## MgScCuZn [F-43m]
HISS results
second-order elastic constant C44: 67.76 GPa
isotropic Poisson ratio (VRH): 0.241
longitudinal wave speed c_L in a polycrystal: 5.335 km/s
v_t (polycrystal): 3.115 km/s
Debye temperature from elastic wave velocities: 399.2 K

## NaLi2F3 [Immm]
r2SCAN results
mean atomic volume: 10 Å³/atom

## SrHOI [P63mc]
SCAN+rVV10 results
CBM effective mass: 0.35 m_e

## InAl3NSb3 [R3m]
HSE06 results
lowest zone-center optical phonon frequency (negative if imaginary): 52.73 1/cm

## Ti4RuAg [P4/mmm]
HSE06 results
formation enthalpy: -0.3 eV atom⁻¹

## NbOIBr [P1]
rVV10 results
formation enthalpy: -1.7 eV atom⁻¹

## CaCoRuGe2 [I-4m2]
r2SCAN results
electronic density of states near the Fermi level (within about 0.2 eV): 0.548 states/eV per atom
isotropically averaged Drude plasma energy: 3.665 eV
bare in-plane plasma frequency ω_p,ab: 3.349 eV
c-axis Drude plasma frequency: 4.226 eV
direction-averaged resistivity scaling figure of merit (ρ_0λ): 15.03 10⁻¹⁶ Ω m²
bulk resistivity × MFP, basal plane: 17.42 10⁻¹⁶ Ω m²

## YLa [P-6m2]
rSCAN results
calculated electronic band gap: 0.0 eV
lab value: YLa (phase not stated): band gap 0 eV (a metal, no gap)

## ZnLa3O [Pm-3m], on the lattice of MgLa3O
SevenNet-l3i5 (machine-learned potential) results
remark: without LO-TO splitting
highest optical phonon frequency at Γ: 278 1/cm

## PtPdSe4 [C2/m], +1.5% biaxial strain in the (100) plane, other dimensions held
r2SCAN+D3(BJ) results
lowest zone-center optical phonon frequency (negative if imaginary): 88.51 1/cm

## CdTlAs3O6 [R3]
MGGAC results
CBM effective mass: 0.88 m_e

## HfGe [Cmcm]
MACE-MPA-0 (machine-learned potential) results
mean atomic volume: 18 Å³/atom

## CdTe5 [P2/m], on the lattice of MnTe5
PBEsol+SOC results
electronic density of states near the Fermi level (within about 0.4 eV): 0.464 states/eV per atom

## LiMgH3 [R3c], +1.5% shear strain between [11-20] and [1-100]
PET-MAD-S 1.6+D3(BJ) (machine-learned potential) results
energy relative to the unstrained structure: 0.233 meV per atom
shearing stress (τ): 0.536 GPa

## Cu2GaBS4 [I-4], +4.5% uniaxial strain along [100], other dimensions held
TASK results
calculated lowest direct band-gap energy E_dir: 2.426 eV

## Zr3Ir6Fe2Co [C2/m]
r2SCAN results
remark: doubtful: it relaxed to a cell whose proportions differ from the given one's by over 8%
magnetic moment per atom: 0.8 μB per atom